First-principles data

NH4CdCl3-type strontium hafnium selenide was studied in r²SCAN, where its density equals 6.32 g/cm³, its energy above competing phases equals 33 meV/atom and its cohesive energy equals 5.00 eV/atom.
The (211) surface of LiMgAs (space group F-43m) was studied in r2SCAN+rVV10, where its surface energy equals 1.04 J/m².
Within vdW-DF3-opt2, ZrTa3S2 (space group P4/nmm) (no spin) is found to have a density of 11.05 g/cm³ and a states at Fermi level of 0.475 per eV per atom.
In2GaAlAs4 (space group I-4) was studied in the study of doping limits (r2SCAN, against HSE06's band edges), where its p-type doping limit above the valence-band top equals -0.43 eV and its n-type doping limit below the conduction-band bottom equals -0.68 eV.